First-principles data

- La3RhIn3Si2 (P31m), neutral Si-site vacancy (VSi), 27-atom supercell: PBEsol density of states N(E) averaged over approximately E_F ± 0.4 eV 0.545 states/eV per atom
- ZrAg2In (P4mm), neutral Ag-on-In antisite (AgIn), 32-atom supercell: MGGAC density of states N(E) averaged over approximately E_F ± 0.4 eV 0.616 states/eV per atom
- CaZrIr4Si4 (P4/mmm), Ru on the Ir site (RuIr), 1 in every 12 substituted: r2SCAN+SOC density of states N(E) averaged over approximately E_F ± 0.4 eV 0.310 states/eV per atom
- Sc2Au3In (P-3m1), neutral Sc-site vacancy (VSc) (next to 8 Au and 6 In), 36-atom supercell: PBEsol density of states N(E) averaged over approximately E_F ± 0.4 eV 0.515 states/eV per atom
- Sc4FeRh3 (I4/mmm), neutral Sc vacancy, 32-atom cell: r2SCAN (remark: doubtful: the cells may be in different spin or electronic states, so their differences needn't come from the stated change) density of states N(E) averaged over approximately E_F ± 0.4 eV 0.516 states/eV per atom, spin polarisation of the electronic states near the Fermi level -27.38 %, cell spin magnetic moment 5.733 Bohr magnetons, maximum atom-resolved spin moment 2.354 Bohr magnetons
- nickelous oxide (P42/mmc): r2SCAN-L density of states N(E) averaged over approximately E_F ± 0.4 eV 0.427 states/eV per atom
- SrPt3P (C2/m), neutral Ar interstitial (Ar_i), 30-atom supercell: PBEsol density of states N(E) averaged over approximately E_F ± 0.4 eV 0.339 states/eV per atom
- Mg4Au3Bi (R-3m), neutral B interstitial (B_i), 32-atom supercell: HSEsol density of states N(E) averaged over approximately E_F ± 0.4 eV 0.241 states/eV per atom
- Mg4Pd5Au4 (C2/m): r2SCAN density of states N(E) averaged over approximately E_F ± 0.4 eV 0.329 states/eV per atom
- CoPt3 (I4/mmm), Zn on the Co site (ZnCo), 1 in every 8 substituted: r2SCAN density of states N(E) averaged over approximately E_F ± 0.4 eV 0.978 states/eV per atom, spin polarisation of the electronic states near the Fermi level -23.43 %, cell spin magnetic moment 21.47 Bohr magnetons, maximum atom-resolved spin moment 2.232 Bohr magnetons
- Zr3Fe (Cmcm): PBEsol density of states N(E) averaged over approximately E_F ± 0.4 eV 1.228 states/eV per atom
- Ni9ZnGa2 (P4/mmm), neutral Ni vacancy (site 3 of 4), 48-atom cell: r2SCAN density of states N(E) averaged over approximately E_F ± 0.4 eV 0.758 states/eV per atom, spin polarisation of the electronic states near the Fermi level -51.28 %, cell spin magnetic moment 12.86 Bohr magnetons, maximum atom-resolved spin moment 0.551 Bohr magnetons
- MgPd2Cu (I4/mmm), Au substituting for Pd (site 1 of 2), 1 in 16: r2SCAN+SOC density of states N(E) averaged over approximately E_F ± 0.4 eV 0.245 states/eV per atom
- Pt3Ni2Al3 (P4mm): PBEsol density of states N(E) averaged over approximately E_F ± 0.4 eV 0.521 states/eV per atom
- TaW2Mo (Imm2), neutral W-on-Mo antisite, 36-atom cell: r2SCAN density of states N(E) averaged over approximately E_F ± 0.4 eV 0.394 states/eV per atom
- cubic ReO3 (Pm-3m), Se substituting for O, 1 in 24: SOGGA density of states N(E) averaged over approximately E_F ± 0.4 eV 0.278 states/eV per atom
- Y6SiAs2Se3 (C2/m), neutral Se-site vacancy (VSe) (site 2 of 2), 36-atom supercell: HISS density of states N(E) averaged over approximately E_F ± 0.4 eV 0.257 states/eV per atom
- ZrNbSn2S8 (Pm): LDA density of states N(E) averaged over approximately E_F ± 0.4 eV 0.236 states/eV per atom
- Ba2Pt5Ga4 (Fmmm): HSE06 density of states N(E) averaged over approximately E_F ± 0.4 eV 0.311 states/eV per atom
- Sc2Pd4Zn3 (C2/m): r2SCAN density of states N(E) averaged over approximately E_F ± 0.4 eV 0.340 states/eV per atom
- Ba2TiMoO6 (Fm-3m), neutral Ti vacancy, 40-atom cell: vdW-DF3-opt2 (remark: doubtful) density of states N(E) averaged over approximately E_F ± 0.4 eV 0.213 states/eV per atom
- Ru7CoAl8 (Cmmm), neutral Co-on-Al antisite (CoAl) (next to 8 Ru), 32-atom supercell: HISS density of states N(E) averaged over approximately E_F ± 0.4 eV 0.321 states/eV per atom, spin polarisation of the electronic states near the Fermi level -14.07 %, cell spin magnetic moment 7.243 Bohr magnetons, maximum atom-resolved spin moment 2.450 Bohr magnetons
- HgSb2 (P-3m1), Bi on the Sb site (BiSb), dopant: Bi, 16.7%: optB88-vdW density of states N(E) averaged over approximately E_F ± 0.4 eV 0.352 states/eV per atom
- Sc3Pd2In4 (P3), Hf substituting for Sc, 1 in 9: PBEsol density of states N(E) averaged over approximately E_F ± 0.4 eV 0.446 states/eV per atom
- ZrTiSe4 (P2/m): OFR2 density of states N(E) averaged over approximately E_F ± 0.4 eV 0.223 states/eV per atom
- TaFe4Au (F-43m), In on the Au site (InAu), 1 in every 4 substituted: PBEsol density of states N(E) averaged over approximately E_F ± 0.4 eV 0.807 states/eV per atom, spin polarisation of the electronic states near the Fermi level -16.77 %, cell spin magnetic moment 24.39 Bohr magnetons, maximum atom-resolved spin moment 1.667 Bohr magnetons
- Pt3NiAl5 (P3m1), Pb on the Al site (PbAl) (site 4 of 5), 1 in every 20 substituted: LDA (VWN) density of states N(E) averaged over approximately E_F ± 0.4 eV 0.525 states/eV per atom
- Co5Pt2Pd (I4/mmm): r2SCAN+rVV10 density of states N(E) averaged over approximately E_F ± 0.4 eV 0.821 states/eV per atom, spin polarisation of the electronic states near the Fermi level -70.31 %, maximum atom-resolved spin moment 2.171 Bohr magnetons
- Nb10Ga3Sn3 (P1), neutral H interstitial (H_i), 32-atom supercell: PBEsol density of states N(E) averaged over approximately E_F ± 0.4 eV 0.605 states/eV per atom
- Ru2RhAl3 (P-3m1), neutral Rh-site vacancy (VRh), 36-atom supercell: TM density of states N(E) averaged over approximately E_F ± 0.4 eV 0.520 states/eV per atom
- MnAgIn2Se2S2 (Fmm2): r2SCAN density of states N(E) averaged over approximately E_F ± 0.4 eV 0.287 states/eV per atom, spin polarisation of the electronic states near the Fermi level -39.91 %, maximum atom-resolved spin moment 4.174 Bohr magnetons
- Pt3In (C2/m): AM05 density of states N(E) averaged over approximately E_F ± 0.4 eV 0.628 states/eV per atom